First-principles data

PW91 run on TiW4 (C2/m), (001) surface, 8.2 Å film finished: surface energy per unit area = 3.85 J/m²
PET-OMat-S (machine-learned potential) run on rhombohedral AlAsInSb (11-20) (R3m, #160), 6.5 Å thick film finished: surface energy per unit area = 0.50 J/m²
PET-OMAD-S (machine-learned potential) run on rhombohedral BiLu2Pt2Sb (11-20) (R3m, #160), 4.6 Å thick film finished: surface energy per unit area = 1.12 J/m²
rigid-ion Morse (force field) run on tetragonal GeO4Zr (001) (I41/a, #88), 5.3 Å thick film finished: surface energy per unit area = 1.42 J/m²
LDA run on Cd3SeTe2 (Imm2), (010) surface, 20.2 Å film (remark: doubtful: it includes the strain energy of another functional's geometry) finished: surface energy per unit area = 0.35 J/m²
MACE-MPA-0+D3(BJ) (machine-learned potential) run on ferroelectric LiNbO3 (R3c), (11-20) surface, 7.7 Å film finished: surface energy per unit area = 1.33 J/m²
r2SCAN run on B2 CuY (110), 9.7 Å thick film finished: surface energy per unit area = 1.17 J/m²
PET-OMAD-S (machine-learned potential) run on perovskite BaZrS3 (Pnma), (100) surface, 7.1 Å film finished: surface energy per unit area = 0.53 J/m²
SevenNet-l3i5 (machine-learned potential) run on HfZr2CN2 (I4mm), (110) surface, 6.9 Å film finished: surface energy per unit area = 1.42 J/m²
SevenNet-0 (machine-learned potential) run on hexagonal ClFSr (11-20) (P63/mmc, #194), 8.2 Å thick film finished: surface energy per unit area = 0.49 J/m²
r2SCAN+rVV10 run on β-Sn3N4 (P63/m), (10-10) surface, 7.6 Å film (remark: doubtful: it includes the strain energy of another functional's geometry) finished: surface energy per unit area = 1.59 J/m²
r2SCAN run on orthorhombic GeO4Ti (100) (Pmn21, #31), 8.7 Å thick film (remark: doubtful: it includes the strain energy of another functional's geometry) finished: surface energy per unit area = 1.77 J/m²
PW91 run on cassiterite (O2Sn), (001) surface plane, 4.8 Å thick film (remark: doubtful: it includes the strain energy of another functional's geometry) finished: surface energy per unit area = 1.95 J/m²
MEAM (force field) run on cubic Cu2Ni (111) (Fm-3m, #225), 12.7 Å thick film finished: surface energy per unit area = 0.94 J/m²
PET-MAD-S 1.6 (machine-learned potential) run on Al2PSb (Cm), (010) surface, 10.4 Å film finished: surface energy per unit area = 0.71 J/m²
RPBE run on Cu (Fm-3m), (111) surface, 10.3 Å film finished: surface energy per unit area = 1.46 J/m²; vs measured: Cu (Fm-3m): mean surface energy 1.72 J/m² (at melting point)
PET-OMAD-S (machine-learned potential) run on rhombohedral CGeSi2 (11-20) (R3m, #160), 6.6 Å thick film (remark: doubtful: the cell, or its vacuum, may be too small for this result) finished: surface energy per unit area = 0.74 J/m²
PBEsol run on L10 CoPt (P4/mmm), (110) surface, 3.8 Å film finished: surface energy per unit area = 2.54 J/m²
PBE run on hexagonal MoN2V (11-20) (P-6m2, #187), 6.9 Å thick film (remark: doubtful: it includes the strain energy of another functional's geometry) finished: surface energy per unit area = 2.39 J/m²
PBE run on Ti2C (R-3m), (11-20) surface, 4.6 Å film finished: surface energy per unit area = 2.87 J/m²
r2SCAN run on SrScSi4 (I-4m2), (100) surface, 8.4 Å film finished: surface energy per unit area = 0.75 J/m²
PET-OMat-S (machine-learned potential) run on Ni2Si (Pnma), (100) surface, 7.4 Å film finished: surface energy per unit area = 1.83 J/m²
PET-OMat-S (machine-learned potential) run on Al2S3 (R-3c), (10-10) surface, 7.0 Å film finished: surface energy per unit area = 0.32 J/m²
PBEsol run on naquite (FeSi), (001) surface plane, 4.4 Å thick film (remark: doubtful) finished: surface energy per unit area = 2.71 J/m²
SevenNet-0 (machine-learned potential) run on Nb2O5 (Pmmn), (010) surface, 19.3 Å film finished: surface energy per unit area = 0.61 J/m²
r2SCAN run on SrN2 (I4/mmm), (110) surface, 13.6 Å film (remark: doubtful: it includes the strain energy of another functional's geometry) finished: surface energy per unit area = 0.48 J/m²
PBE run on AlB2P2Sb (P3m1), (11-20) surface, 3.6 Å film finished: surface energy per unit area = 0.56 J/m²
SevenNet-l3i5+D3(BJ) (machine-learned potential) run on polar orthorhombic O2Zr (100), 7.9 Å thick film (remark: doubtful: the cells may differ in a second way, such as a distortion that only some of them made, so their differences needn't come from the stated change) finished: surface energy per unit area = 1.45 J/m²; vs measured: O2Zr (monoclinic, P21/c): mean surface energy 3.4 J/m² (surface enthalpy, anhydrous surface, averaged over facets, calorimetry on nanoparticles)
MS2 run on orthorhombic HfO4Si (010) (Cmmm, #65), 13.1 Å thick film (remark: doubtful: it includes the strain energy of another functional's geometry) finished: surface energy per unit area = 1.36 J/m²
r2SCAN run on HfPtBi (I4mm), (110) surface, 4.8 Å film (remark: doubtful: it includes the strain energy of another functional's geometry) finished: surface energy per unit area = 1.06 J/m²
LDA run on cubic Mo (001) (Im-3m, #229), 7.8 Å thick film (remark: doubtful: it includes the strain energy of another functional's geometry) finished: surface energy per unit area = 3.95 J/m²; vs measured: Mo (bcc, Im-3m): mean surface energy 2.2 J/m²
PBE run on Mg3Cd (P63/mmc), (0001) surface, 7.7 Å film finished: surface energy per unit area = 0.58 J/m²